DFT results

We ran r²SCAN on titanium monosilicide (010) (space group Cmmm, #65) (t_film = 10.3 Å) and found that its average nearest-neighbor distance is 2.639 Å, its film thickness (nucleus to nucleus) is 8.408 Å and its min. internuclear distance is 2.638 Å.